Within MACE-MPA-0 (machine-learned potential), Ba2AuO2I (space group R-3m) is found to have a formation energy of -2.01 eV atom⁻¹.

SrPb4S5 (space group Immm) was studied in BEEF-vdW, where its formation energy equals -0.97 eV atom⁻¹.

In experiments on NaBH4 (Fm-3m), the formation enthalpy is -188.6 kJ/mol (298 K). NaBH4 (space group P42/nmc) was studied in DFT-PBEsol, where its formation energy equals -0.34 eV atom⁻¹.

ZnReF6 (space group R-3) was studied in SevenNet-l3i5 (machine-learned potential), where its formation energy equals -2.16 eV atom⁻¹.

SrPd<sub>2</sub>InSn (space group P4/nmm, No. 129) was studied in DFT-PBEsol, where its formation energy equals -0.69 eV atom⁻¹.

MgHf2O5 (space group Cmcm) was studied in r2SCAN+rVV10 (remark: doubtful: it includes the strain energy of another functional's geometry), where its formation energy equals -3.70 eV atom⁻¹.

Within r2SCAN+rVV10, ordered Hf<sub>1.5</sub>Zr<sub>0.5</sub>Ni<sub>3</sub> (space group Cm, No. 8) is found to have a formation energy of -0.39 eV atom⁻¹.

SrAu6Ge (space group R-3m) was studied in DFT (LDA) (remark: doubtful: it includes the strain energy of another functional's geometry), where its formation energy equals -0.12 eV atom⁻¹.

Within r2SCAN-L, CaScSb (space group I4/mmm) (remark: doubtful: it includes the strain energy of another functional's geometry) is found to have a formation energy of -0.91 eV atom⁻¹.

ZrSnTe4 (space group Cmc21) was studied in mBEEF (remark: doubtful: it includes the strain energy of another functional's geometry), where its formation energy equals -0.60 eV atom⁻¹.

ordered SnZnTe<sub>1.25</sub>Se<sub>0.75</sub> (space group Cmm2, No. 35) was studied in r2SCAN+rVV10 (remark: doubtful: it includes the strain energy of another functional's geometry), where its formation energy equals -0.35 eV atom⁻¹.

Within SevenNet-l3i5 (machine-learned potential), CaZn<sub>3</sub>RuO<sub>6</sub> (space group R-3c, No. 167) is found to have a formation energy of -1.30 eV atom⁻¹.

Within PET-OMAD-S (machine-learned potential), Ba<sub>8</sub>Pt<sub>3</sub>S (space group R-3m, No. 166) is found to have a formation energy of -0.73 eV atom⁻¹.

When CaSiO3 (phase not stated) is measured, the formation enthalpy is -378.6 kcal/mol, or -3.284 eV/atom (298 K). Within DFT-r2SCAN, CaSiO3 (space group Cmcm) is found to have a formation energy of -2.98 eV atom⁻¹.

Within DFT-r2SCAN, B<sub>2</sub>CS (space group I-42d, No. 122) is found to have a formation energy of -0.26 eV atom⁻¹.

Within DFT-PBEsol, ordered In<sub>0.5</sub>Al<sub>0.5</sub>As<sub>0.625</sub>P<sub>0.125</sub>Sb<sub>0.25</sub> (space group P1, No. 1) is found to have a formation energy of -0.24 eV atom⁻¹.